Simulation summary

crystal; space group; case; method; lowest optical phonon at the zone centre (negative if imaginary) [cm⁻¹]
V₃S₂; I4/mmm; external pressure of 1.5 GPa; rVV10; 84.62
Lu₂NiZn; Fm-3m; -; SOGGA; 84.15